First-principles data

At the PBEsol on HSE06 geometries level, C on N's site next to Zr on Al's site in wurtzite AlN (P63mc) (charge -1, spin 1/2, about Cs symmetry, nucleus: Al with 4 N at 1.84 to 1.90 Å, 3.22 Å from the atom with the most spin, mean of 2 alike) (remark: the isotropic part lacks core polarization) shows a ²⁷Al isotropic hyperfine coupling constant of 57.4 MHz and a b(²⁷Al) = (A∥ − A_iso)/2 of 1.73 MHz.